DFT results

DD-RSH-CAM run on 2H-WS2 in P63/mmc, H on S's site finished: d_NN(H–W) at q = +1 = 2.06 Å, Δr(H) from the lattice site, q = +1 = 0.53 Å, d_NN(H–W) at q = 0 = 2.03 Å, Δr(H) from the lattice site, q = 0 = 0.58 Å, d_NN(H–W) at q = -1 = 1.95 Å, Δr(H) from the lattice site, q = -1 = 0.63 Å